Calculated properties

WMoSe<sub>2</sub>Te<sub>2</sub> (#187), neutral Se vacancy (V<sub>Se</sub>), 24-atom cell by DFT-PBE -> calculated gap between filled and empty levels 0.098 eV
CuAu-ordered Al<sub>0.5</sub>Ga<sub>0.5</sub>N (#115), neutral N self-interstitial (N<sub>i</sub>), 32-atom cell by HSE06@PBE -> calculated gap between filled and empty levels 2.386 eV, net spin moment of the cell 1 μB, largest spin moment on one atom 0.236 μB
CsRbSnCl<sub>6</sub> (#216) by DFT (LDA) -> calculated gap between filled and empty levels 1.882 eV
CaMg3H8 (Immm), Ga substituting for Mg (site 1 of 2), 1 in 6 by DFT-HSE06 -> calculated gap between filled and empty levels 0.000 eV